B2 FeCo (Pm-3m)
functional: WC
density of states within about 0.2 eV of the Fermi level: 0.814 states/eV per atom
mean Fermi velocity: 3.690 10⁵ m/s
spin polarisation near the Fermi level: -61.30 %
largest spin moment on one atom: 2.748 μB
expt.: ordered moment 2.9 μB (for Fe)

PdHf2N (Cmcm)
functional: DFT-HSE06
density of states within about 0.2 eV of the Fermi level: 0.516 states/eV per atom